Computed values

According to HSE06, Cs4H4TeSSe2 (#8) (remark: doubtful: it relaxed to a cell whose proportions differ from the given one's by over 8%) has a volume of 36.1 Å³ per atom. According to PBEsol, Al4Fe5Si (#123) (+1.5% biaxial strain in the (110) plane) has a volume of 11.5 Å³ per atom.